HfSiO4 [I41/amd], B on Si's site next to Si on Hf's site, charge -1, Cs symmetry, local vibrational mode: the 2nd highest of 3, mainly a stretch of O-B, in a phonon gap
functional: r²SCAN
remark: its lab check passed, but had no case like this
Δω_harm (¹¹B→¹⁰B at defect B): 11.1 1/cm

hydroxyl-covered β-Ga2O3(010) slab with 5.8 terminal and 5.8 bridging OH per nm² of surface, surface Ga atom (bonded to 5 O, and to O of the adsorbate; 1.8 Å below the adsorbate-free surface's top heavy atom) beside the adsorbed product of the step O-GaMe2* + N2O → O-GaMe(OMe)* + N2 (earlier: GaMe3 binds at O-H and loses Me as CH4), coverage = 0.73/nm2
functional: PBEsol ΔSCF on r²SCAN+rVV10 geometries
remark: its lab check passed, but had no case like this; its calibration, in a metal, may not carry over; the product may have lower forms
BE(Ga 2p3/2) relative to E_vac of the surface prior to adsorption (single-line experimental calibration): 1122.09 eV

NH3 adsorbed on Rh(111) precovered with 2.5 Me-amd per nm², 1.57 nm² cell, Me-amd: N,N'-dimethylacetamidinate
functional: rev-vdW-DF2
remark: this method missed its lab check on clean surfaces; the clean surface's cell may differ in width
adsorption energy penalty vs. the clean surface (positive = weaker binding): 0.30 eV

HfO2:Ba (Pca2₁, 6.25% cation-site substitution, 3.12% of O sites vacant for charge balance), ε_biax = +2%, (111) film, one Hf30Ba2O62 SQS, monodomain, axes: 1 long, 3 along P (P = 0 in fluorite)
functional: GGA-PBEsol
remark: not checked against measurements; the polar phase is strongly distorted
stress-form piezoelectric constant (e31): -2.06 C m⁻²
stress-form piezoelectric constant (e32): -2.78 C m⁻²
stress-form piezoelectric constant (e15): -0.33 C m⁻²
stress-form piezoelectric constant (e24): 0.44 C m⁻²

O-modified Al(111) (10.9 O nm⁻² added to the bare surface), recoil ejection of O from the surface, single trajectory, O bonded to 3 Al atoms of the slab and 0.02 Å lower than the highest atom, given 10.81 eV of kinetic energy along the outward normal, 0.83 nm² supercell, T = 0 K
functional: r²SCAN molecular dynamics
rise in potential energy 4.82 fs into the simulation: 1.41 eV
rise in potential energy 10.29 fs into the simulation: 4.17 eV
rise in potential energy 15.91 fs into the simulation: 6.09 eV
rise in potential energy 24.4 fs into the simulation: 7.28 eV
rise in potential energy 34.61 fs into the simulation: 8.03 eV
rise in potential energy 44.48 fs into the simulation: 8.54 eV

bare Co(0001), reaction NMe2* + H* → HNMe2 (ligand's removal by adsorbed hydrogen; following HNMe2 → NMe2* + H*), 0.84 nm² cell
functional: RPBE//r²SCAN+rVV10
remark: not checked against measurements
forward activation energy: 1.08 eV
barrier for the back reaction of the adsorbed products: 1.43 eV
max(E_j − E_i) over all states i and later states j of the reaction path, including the desorbed state: 1.08 eV

one W atom coadsorbed with 0.25 monolayer of C on Pt(111)
functional: RPBE
remark: not checked against measurements; the added element's arrangement is assumed
E_d (hopping, easiest direction): 1.347 eV

CH2CH2I adsorbed on Mo(110) precovered with 1.1 PhMe per nm², A = 1.75 nm²
functional: RPBE//rev-vdW-DF2
remark: the same calculation in rev-vdW-DF2 missed its lab check on clean surfaces; an adsorbed state may be short-lived
reaction energy to form it from the gases CH4, HI and H2: 2.04 eV

three-coordinate N bonded to three Si atoms in place of a dangling-bond Si near the Si2N2O/Si(001) boundary, z = 1.0 Å into Si, with z = 0 at interface 2
functional: HSE
remark: one site in one model
total spin moment in charge state -2: 0.00 μB
shortest bond length of the N atom, to Si, charge state -2: 1.683 Å
intrinsic atomic orbital (IAO) partial charge of N in charge state -2: -1.09 e

interstitial B at the coincidence interface of Al3Sc(111) with Si-terminated 3C-SiC(111), solute at the most stable interstitial site, one per 1.16 nm², 4:13 coincidence cell, 13.9° rotation, SiC strained by 4.1% and 4.1%
functional: r²SCAN
remark: not checked against measurements; an idealized interface, with no sites tried inside the SiC
E_segr vs interstitial solute in bulk Al3Sc (<0 = bound): -1.08 eV

pristine α-Al2O3(1-102), surface Al atom (bonded to 5 O, and to Cl of the adsorbate; level with the adsorbate-free surface's top heavy atom) beside reacted SiMe3Cl (split into C3H9Si (on O) and Cl (on Al)), coverage = 0.82/nm2
functional: PBEsol ΔSCF on r²SCAN+rVV10 geometries
remark: its lab check passed, but had no case like this; other products may be lower
Al 2p3/2 binding energy shift relative to the substrate peak: -0.06 eV

amorphous InGaZnO4 with 6.9 OH/nm², band of the bend of OH bonded to Ga and In (the highest in wavenumber of 4 such; one mode per cell) at the reacting site after the step O-H* + O-WF5* → (O)2WF4* + HF (earlier: WF6 binds at O-H and loses F as HF), simulation cell of 1.2 nm²
functional: GGA-PBEsol
remark: not checked against measurements; one small patch, and a learned potential made the glass; the product may have lower forms
integrated IR absorption intensity per cell, polarised along the surface normal: 3.7 km/mol